First-principles data

reaction HfF4(g) + Si2Cl6(g) → Hf(SiCl3)F3(g) + SiCl3F(g) by ωB97X-D3(BJ) => Hf-F distance (reacting bond in the first reactant) 1.90 Å, Hf-F Mayer bond order (reacting bond in the first reactant) 0.98, Hirshfeld charge on the Hf in the first reactant 1.07 e, Si-Si distance (reacting bond in the second reactant) 2.31 Å, Si-Si Mayer bond order (reacting bond in the second reactant) 0.90, Hirshfeld charge on the Si at the reaction site in the second reactant 0.24 e